Computed values

We ran r²SCAN on monoclinic Cu2SiS3 and found that its band gap's slope at 300 K is -0.54 meV/K, its band gap's zero point shift is -151 meV, its band gap's shift at 300 K is -241 meV, its band gap's change from 0 to 300 K is -90 meV and its mean electronic permittivity is 7.90.

We ran r²SCAN+rVV10 on ZnAl2Te2Se2 (space group P1) (at 300 K) and found that its frequency below which heat is carried (50%) is 38 cm-1 and its frequency below which heat is carried (90%) is 76 cm-1.